Simulation summary

Na5Li (space group P-3m1, No. 164) by LAK (remark: doubtful: it includes the strain energy of another functional's geometry) -> mixing energy relative to Li and Na in the Im-3m structure 21.67 meV per atom